Computed values

rhombohedral CaLi4MgSi2 (#160) | GGA-PBEsol | lattice parameter along the a axis 4.490 Å | lattice parameter c 25.14 Å | density ρ 1.684 g/cm3 | mean nearest-neighbour (NN) spacing 2.658 Å | smallest first-neighbour distance of calcium 2.840 Å | longest Ca bond length in the first coordination shell 3.353 Å
monoclinic MoS4Sn (#8), (100)-plane biaxial strain: -4.5% | PBE+D3(BJ) | lattice parameter along the a axis 11.99 Å | lattice constant b 3.203 Å | lattice parameter c 5.960 Å | density ρ 5.056 g/cm3 | mean nearest-neighbour (NN) spacing 2.430 Å | smallest first-neighbour distance of sulfur 2.396 Å